DFT results

Compound, Symmetry, System, Method, Remark, "Local magnetic moment on the W atom in charge state +1, within its PAW sphere [Bohr magnetons]"
InAl3P4, P-43m, "interstitial W, an ordered alloy", DFT-r2SCAN, the spin is unsure; a lower state may be missing, 0.68